First-principles data

Calculations on SrCaZn2Cl8 (I-4) with hybrid DFT (HSE06) yield an average volume per atom of 24.8 Å3/atom.
With DFT (PBEsol), we obtain for Sc6GaN7 (I4/mmm) an average volume per atom of 10.9 Å3/atom.
Calculations on H4NF-III with QSGW yield a calculated band-gap energy of 12.04 eV.
Calculations on InAl5As3Sb3 (P3m1, no. 156) (-1.5% biaxial strain in (11-20), no Poisson relaxation) with sX-LDA yield a calculated lowest direct bandgap of 0.713 eV.
With AM05, we obtain for CaCuNiGa2 (I-4m2, no. 119) an average volume per atom of 16.9 Å3/atom.
With PET-OMAD-S (machine-learned potential), we obtain for CdHg2Zn2S5 (R3m, no. 160) an elastic modulus C44 of 17.92 GPa, an isotropic Poisson ratio (VRH) of 0.356, a polycrystalline longitudinal sound velocity of 3.909 km/s, an isotropic aggregate V_S of 1.847 km/s and a Debye temperature (elastic) of 218.7 K.
Calculations on MgPb2SnTe4 (P2/m, no. 10) with DFT (PBEsol) yield an arithmetic mean of the Voigt and Reuss shear moduli of 25.40 GPa, a Young's modulus E in the Hill approximation of 64.42 GPa, an isotropic Poisson ratio (VRH) of 0.268, a polycrystalline longitudinal sound velocity of 3.347 km/s, an isotropic aggregate V_S of 1.883 km/s and a Debye temperature (elastic) of 198.7 K.
Calculations on Fe2Pt3Ni (C2/m, no. 12) with DFT (PBEsol) yield a lowest ω_opt(Γ) (< 0 if imaginary) of 90.53 cm⁻¹.